First-principles data

Task: estimate the rev-vdW-DF2 result for the reaction MoO2(NH2)Cl* → MoO2(HCl)(NH)* on Mo/N-terminated β-Mo2N(001) (remark: this method missed its lab check; the program warned about an electronic state; probably too high; no saddle, and the path may rise further; the top lies below the separated reactants or products).
Answer: energy of the proposed path's top above the adsorbed reactant 2.68 eV

Task: estimate the LAK on r2SCAN geometries result for an In atom (bonded to 6 O; 2.90 Å from the defect) at interstitial H (charge +1; as a hydroxyl; nearest metals Ga at 2.5 Å, In at 2.7 Å, Ga at 2.8 Å, Zn at 2.8 Å and In at 2.9 Å) in amorphous indium gallium zinc oxide with an atomic ratio of In:Ga:Zn = 2:2:1 (remark: such values missed their lab check, which had only other elements; a learned potential made the glass).
Answer: quadrupole coupling C_Q of ¹¹⁵In 92 MHz

Q: What does RPBE at r2SCAN's lattice give for carbon incorporated on the oxygen sublattice next to carbon incorporated on the oxygen sublattice in monoclinic hafnium oxide (charge -1, at a 4-fold site of O and a 3-fold site of O, C1 symmetry)?
A: The bond length C-C (at the defect) is 1.477 Å.

Task: estimate the r2SCAN+rVV10 result for the 5-cation-layer CeO$_2$(100) slab (fluorite, Fm-3m) in vacuum (bare) (remark: not checked against measurements).
Answer: surface energy (mean of both faces) 1.9 J/m2, energy relative to the bulk cubic (fluorite, Fm-3m) phase 701.5 meV per cation and magnitude of the difference between its faces' vacuum levels 0.01 eV

Task: estimate the rev-vdW-DF2 result for the reaction TiCpCl3(g) + 5 AlH3(N(CH3)3)(g) → Al3Ti(s) + AlCp(g) + AlCl3(g) + 5 N(CH3)3(g) + 15/2 H2(g) (remark: this method missed its lab check, putting depositions too far uphill).
Answer: electronic reaction energy 1.06 eV, reaction free energy with each gas at 1 bar (200 °C) -4.19 eV, reaction free energy with each gas at 1 bar (300 °C) -5.20 eV and reaction free energy with each gas at 1 bar (400 °C) -6.22 eV

Task: estimate the rev-vdW-DF2 result for the loss of one H atom from adsorbed CH$_3$N(CH$_2$)CH$_2$O to the Cu(111) surface, leaving CH$_3$N(CH$_2$)CHO* and H* (remark: this method missed its lab check).
Answer: activation barrier from the adsorbed reactant 0.60 eV

Task: estimate the harmonic transition-state theory on rev-vdW-DF2 result for the loss of one Cl atom from adsorbed Al(CH$_3$)$_2$Cl to the Rh(211) surface, leaving Al(CH$_3$)$_2$* and Cl* (remark: this method missed its lab check on barriers; it probably has a faster way to split).
Answer: log10 of the forward rate constant in s⁻¹ (200 °C) 11.5, log10 of the forward rate constant in s⁻¹ (300 °C) 11.6, log10 of the forward rate constant in s⁻¹ (400 °C) 11.7, log10 of the backward rate constant in s⁻¹ (300 °C, per site at unit coverages) 7.7 and log10 of the reaction probability per collision from the gas (300 °C) 0.0

Task: estimate the r2SCAN+rVV10 result for F(ads) on bare GaAs(110), atomic adsorption (coverage 0.74 per nm²).
Answer: shortest bond from adsorbate F to surface Ga 1.77 Å

Q: What does r2SCAN+rVV10 give for (Zn, Zr)-codoped w-AlN with Zn on 16.7% and Zr on 16.7% of cation sites ((0001) film at +3% biaxial strain, one quasi-random Al32Zn8Zr8N48 cell) (remark: not checked against measurements)?
A: The longitudinal sound speed along c at open circuit is 8.04 km/s.

Task: estimate the rev-vdW-DF2 result for B2 adsorbed on Ir(211) (remark: this method missed its lab check).
Answer: formation energy (against BH3(g) and H2(g)) -3.24 eV

Task: estimate the PBEsol ΔSCF on r2SCAN+rVV10 geometries result for a C atom (bonded to 3 H and Al; one of 2 alike) of intact adsorbed AlMe2(OiPr) on α-quartz SiO2(0001) with 9.7 geminal silanols per nm² (coverage 0.70 per nm²) (remark: its lab check passed, but had no case like this).
Answer: core-level C 1s binding energy (from the vacuum level of the adsorbate-free surface, calibrated to one measured line) 288.63 eV

Q: What does r2SCAN meta-GGA give for Pbcn-phase HfO$_2$ with Cd substituting 3.12% of the cations, compensated by O vacancies at 1.56% of O sites (stress-free, one quasi-random Hf31CdO63 cell) (remark: not checked against measurements)?
A: The shortest edge of the pseudocubic cell is 4.911 Å, the middle edge of the pseudocubic cell is 5.233 Å and the longest edge of the pseudocubic cell is 5.738 Å.

Q: What does r2SCAN meta-GGA give for an In atom (bonded to 6 O; 3.75 Å from the defect) at interstitial H (charge -1; as H on metal; nearest metals In at 1.8 Å, Ga at 1.8 Å, Zn at 2.8 Å, Ga at 3.0 Å and In at 3.1 Å) in amorphous In-Ga-Zn oxide (In:Ga:Zn = 2:3:1) (remark: such values missed their lab check, which had only other elements; a learned potential made the glass; usually not the lowest form at this charge)?
A: The quadrupole coupling C_Q of ¹¹⁵In is -227 MHz and the field-gradient asymmetry η is 0.81.

Q: What does r2SCAN meta-GGA give for an adsorbed silicon atom on the Si-terminated surface of (010)-oriented C49 TiSi$_2$ (ideal cut, lowest-energy termination) (remark: not checked against measurements; this ideal face wouldn't be stable in equilibrium)?
A: The Vineyard attempt frequency (across [100]) is 0.62 THz and the magnitude of the saddle's imaginary frequency (across [100]) is 2.1 THz.

Q: What does r2SCAN+rVV10 give for one Kr atom in Si$_{32}$C$_{16}$O$_{48}$H$_{32}$ supercell representing OSG (SiCOH) with one CH$_2$ bridge per three oxygen bridges (at one cell's bottleneck, in a ring of 8 Si, 3 C and 5 O atoms, centred 1.83 Å from the nearest atom of the undisturbed glass, closest contact Kr to H 2.37 Å) (remark: not checked against measurements; the glass is a bond-switching model)?
A: The barrier to permeation (highest point of the easiest path through the glass, relative to the free gas) is 0.89 eV, the barrier to diffusion (highest point of the easiest path through the glass, relative to the lowest site) is 1.15 eV and the zero-point correction to the barrier to permeation is 0.02 eV.

Task: estimate the HSE06+D3(BJ)//r2SCAN+rVV10 result for Mo4 cluster on defective freestanding 1L-MoS$_2$, with 1 of every 16 top-face S atoms missing (lowest form found, unreacted with the surface) (remark: the same calculation in r2SCAN+rVV10 missed its lab check; rests on an intact structure that is metastable against reacting with the surface).
Answer: binding energy per atom against free atoms (positive if bound) 3.75 eV

Task: estimate the r2SCAN ΔSCF on r2SCAN+rVV10 geometries result for an As atom (in AsH; bonded to H, and to Si and 2 Ni of the surface) of reacted AsH3 (split into AsH (on Ni and Si) and 2 × H (on Si)) on bare (010) surface of NiSi (space group Pnma, b < a and b < c) (coverage 0.89 per nm²) (remark: its lab check passed, but had no case like this; the thin slab distorts; the surface is metastable, as it has a lower form; its calibration, in a metal, may not carry over; other products may be lower).
Answer: core-level As 3d5/2 binding energy (from the Fermi level, calibrated to one measured line) 40.91 eV

Q: What does transition-state theory on rev-vdW-DF2//r2SCAN+rVV10 give for the reaction O-H* + Ru(EtCp)(NC4H4) → O-Ru(EtCp)* + pyrrole (Ru(EtCp)(NC4H4) = (ethylcyclopentadienyl)(pyrrolyl)ruthenium) on (0001) surface of β-Si$_3$N$_4$ with 6.0 OH and 6.0 NH groups per square nanometre (1.50 nm² cell, gas at 10 Pa) (remark: not checked against measurements; the slab has a lower form)?
A: The Arrhenius activation energy of desorption of the gaseous product (250 °C) is 0.91 eV and the log10 of the rate constant of desorption of the gaseous product in s⁻¹ (250 °C) is 8.9.

Task: estimate the detailed balance with unit sticking on optB88-vdW//rev-vdW-DF2 result for Ru(0001) with adsorbed RuCl2(CO)3 (remark: the same calculation in rev-vdW-DF2 missed its lab check on binding energies; some starts fell apart, so it may be short-lived).
Answer: log10 of the desorption rate constant in s⁻¹ (200 °C) -32.5, log10 of the desorption rate constant in s⁻¹ (300 °C) -23.7 and log10 of the desorption rate constant in s⁻¹ (400 °C) -17.7

Q: What does ωB97M-V//r2SCAN+rVV10 give for tetrakis(dimethylamido)hafnium adsorbed on a full inhibitor layer of acetic acid (bound by AcOH + OH* → C2H3O2* + H2O; 4.5 per nm²), less one molecule per cell, on hydroxylated monoclinic ZrO2(-111), with 4.5 bridging OH per nm² (1.33 nm² cell) (remark: not checked against measurements)?
A: The molecular adsorption energy (negative if bound) is -1.17 eV.

Q: What does harmonic transition-state theory on rev-vdW-DF2 give for the reaction Ta(N(CH3)2)3(NH3)* → Ta(N(CH3)2)3* + NH3* on N-terminated ε-TaN(10-11) (remark: this method missed its lab check on barriers)?
A: The log10 of the forward rate constant in s⁻¹ (200 °C) is 7.8, the log10 of the forward rate constant in s⁻¹ (300 °C) is 8.9, the log10 of the forward rate constant in s⁻¹ (400 °C) is 9.7 and the log10 of the backward rate constant in s⁻¹ (300 °C, per site at unit coverages) is -2.2.

Q: What does HSE06 hybrid DFT give for an interstitial hydrogen atom next to nitrogen incorporated on the oxygen sublattice in c-indium oxide (charge +1, spin 1/2, about C1 symmetry, nucleus: In with 5 O at 2.15 to 2.23 Å and 1 N at 2.19 Å, 2.19 Å from the atom with the most spin) (remark: this charge is never the stable one; the isotropic part lacks core polarization)?
A: The principal ¹¹⁵In hyperfine value (smallest in size) is -162 MHz, the principal ¹¹⁵In hyperfine value (middle in size) is -163 MHz and the principal ¹¹⁵In hyperfine value (largest in size) is -165 MHz.

Q: What does scalar-relativistic r2SCAN give for an isolated system of one neutral chlorine atom and one neutral nickel atom (lowest electronic state found, relative to the separate atoms) (remark: not checked against measurements)?
A: The interaction energy (0.2 Å apart) is 9026.1 eV, the interaction energy (0.25 Å apart) is 5637.1 eV, the interaction energy (0.3 Å apart) is 3665.9 eV, the interaction energy (0.35 Å apart) is 2453.4 eV, the interaction energy (0.4 Å apart) is 1702.2 eV and the interaction energy (0.45 Å apart) is 1225.1 eV.

Task: estimate the optB88-vdW//r2SCAN+rVV10 result for the reaction RuO4 → RuO3* + O* at a full inhibitor layer of butanethiol (bound by BuSH → C4H9S* + ½ H2; 5.6 per nm²) on bare TiN(100) (1.78 nm² cell) (remark: not checked against measurements; a surface atom is drawn up, over an unknown barrier; from a constrained structure, not a true saddle; other bonds change too; the inhibitors move aside, over an unknown barrier; the reference layer relaxed to a lower form; the top may be a constrained point on the way into the layer).
Answer: transition-state energy (relative to the separated reactants) 0.85 eV and shift of the transition-state energy by the inhibitor (inhibited less uninhibited surface, each at its best site) 6.92 eV

Task: estimate the r2SCAN+rVV10//rev-vdW-DF2 result for SiHN(CH3)2 adsorbed on Mo(111) (remark: the same calculation in rev-vdW-DF2 missed its lab check).
Answer: formation energy (against CH4(g), NH3(g), SiH4(g) and H2(g)) -1.37 eV

Task: estimate the r2SCAN + SOC + Boltzmann transport with a constant mean free path result for hexagonal HfOsSi (P$\bar{6}$2m, no. 189) (r2SCAN structure) (remark: the same calculation in r2SCAN missed its lab check; a component's sign depends on the scattering that is assumed; so anisotropic that a polycrystal's value can lie far from the mean).
Answer: ordinary weak-field Hall coefficient at 295 K (negative if electron-like) (field along a) -2.48 ×10⁻¹⁰ m³/C, ordinary weak-field Hall coefficient at 295 K (negative if electron-like) (field along c) -8.61 ×10⁻¹⁰ m³/C and ordinary weak-field Hall coefficient at 295 K (negative if electron-like) (averaged over directions) -4.53 ×10⁻¹⁰ m³/C

Q: What does RPBE//rev-vdW-DF2 give for the reaction SiClF3* → SiF3* + Cl* on Si-terminated tetragonal MoSi2(112) (remark: the reactant is unbound in this method, so this means little)?
A: The activation barrier from the adsorbed reactant is 0.79 eV.

Task: estimate the HISS result for a Si dangling bond (three C back bonds) near the interface of SiO$_2$ with the polar faces of 4H-SiC (0.8 Å into the 4H-SiC from interface 1, the Si face, (0001), of 4H-SiC against SiO2, total charge -1, reaction: Si-H + H in a bond of the channel → bare Si + H2) (remark: one path at one site in one model; the bonds that change differ from those named; an end point may not be fully relaxed; the path dips below its end; the reactants have a lower arrangement; the same calculation in HSE06 missed its lab check).
Answer: reaction energy (final less initial state) -0.67 eV

Q: What does r2SCAN meta-GGA give for an O atom (bonded to 1 In and 3 Zn; 2.60 Å from the defect) at an O vacancy holding one H (charge -1; as H on metal; the missing O was bonded to 2 In and 2 Zn; nearest metals Zn at 1.6 Å, Zn at 2.2 Å, In at 2.3 Å, In at 2.6 Å and Zn at 3.1 Å) in non-crystalline InGaZnO$_4$ (remark: not checked against measurements; a learned potential made the glass; it may ionize in a larger cell; metals trap two of the electrons, and in HSE06 such forms are almost never as stable as charge +1; includes a lasting rearrangement of the glass; without the cell's charged background, about 0.2 eV higher per unit of positive charge; with the core hole its sign may differ)?
A: The initial-state O 1s binding-energy shift (relative to its element's mean in the defect-free film) is 0.09 eV and the initial-state O 1s binding-energy shift (relative to the same atom without the defect) is 0.28 eV.

Task: estimate the harmonic transition-state theory on optB88-vdW//rev-vdW-DF2 result for surface decomposition of CH$_3$CH* to CH$_3$C* + H* on the Si termination of NiSi$_2$(111) (remark: the same calculation in rev-vdW-DF2 missed its lab check on barriers).
Answer: log10 of the forward rate constant in s⁻¹ (200 °C) -1.9, log10 of the forward rate constant in s⁻¹ (300 °C) 0.7, log10 of the forward rate constant in s⁻¹ (400 °C) 2.6 and log10 of the backward rate constant in s⁻¹ (300 °C, per site at unit coverages) 4.2

Task: estimate the r2SCAN meta-GGA result for a V_O+2H complex in a-InGaO (In:Ga = 2:1) (remark: a learned potential made the glass; not checked against measurements; only 4 of 8 sites gave a value).
Answer: standard deviation over sites of the reaction energy per H of filling the vacancy from H2 gas (charge 0 when empty and 0 when filled, Fermi level at the conduction band minimum) 0.16 eV and standard deviation over sites of the reaction energy per H of filling the vacancy from H2 gas (charge +2 when empty and 0 when filled, Fermi level at the conduction band minimum) 0.16 eV

Q: What does PBEsol at r2SCAN's lattice give for an interstitial carbon atom next to germanium at a substitutional site in silicon-I (charge 0, Cs symmetry, local vibrational mode: the highest of 2)?
A: The harmonic wavenumber (64-site cell, one k-point) is 969 cm-1.